First-principles data

We ran rev-vdW-DF2 on ScAuO<sub>2</sub> (R-3m) and found that its average electron effective mass is 0.63 mₑ.
We ran PET-MAD-S 1.6 (machine-learned potential) on Ba<sub>2</sub>Ag<sub>2</sub>SeTeF<sub>2</sub> (P4mm) and found that its ΔH<sub>f</sub> is -2.27 eV/atom.